DFT results

crystal & symmetry & case & method & result \\
\hline
As$_{7}$Ga$_{7}$InP & Cm, No. 8 & (001) biaxial strain, ε = +2% & GGA-PBE & mean atomic volume 24.7 A^3/atom \\
Al$_{2}$TaTi & Pmmm, No. 47 & P = 3 GPa & SevenNet-0 (machine-learned potential) & min. optical phonon freq. at Γ (imag. as negative) 87.63 cm⁻¹ \\